Computed values

Crystal  System  Theory  Remark  Onsite force constant Φii of the zinc atom along any direction [eV/Å²]
GaAs  interstitial zinc, q = +1, spin S = 1/2  HSE06  from a small supercell, whose images affect the defect strongly  5.1